Computed values

| crystal | symmetry | system | theory | result | observed |
|---|---|---|---|---|---|
| TcF₆ (technetium hexafluoride) | #148 | under an applied pressure of 1 GPa | r2SCAN+D3(BJ) | unit cell dimension a 4.816 Å; c-axis lattice parameter 13.26 Å; crystallographic density Dx 3.963 g/cm³; mean nearest-neighbour (NN) spacing 1.824 Å; shortest Tc–neighbor distance in the first coordination shell 1.824 Å; longest Tc bond length in the first coordination shell 1.824 Å | TcF6 (Im-3m) at ambient pressure: density 3.02 g/cm³ |
| Cs4Mg2Cd2Sb3As | Fmm2 | at 1 GPa | DFT (r2SCAN) | unit cell dimension a 9.603 Å; unit-cell edge length b 9.644 Å; c-axis lattice parameter 17.63 Å; crystallographic density Dx 5.067 g/cm³; mean nearest-neighbour (NN) spacing 3.131 Å; shortest Sb–neighbor distance in the first coordination shell 2.916 Å | - |